According to PET-OMAD-S (machine-learned potential), Sn3Si5 (C2/c) has an elastic Debye temperature of 314.6 K.
At the EAM (force field) level, PtAgCuAl (F-43m) (remark: without LO-TO splitting) shows a top optical phonon of 220 cm⁻¹.
According to DFT (PBEsol), CrMnTe2 (Pmma) (relaxed from Pmma) has a net moment of 1.81 μB per atom.
At the DFT (LDA) level, Be2AsI (P3m1) shows a mean electron mass of 0.39 electron masses.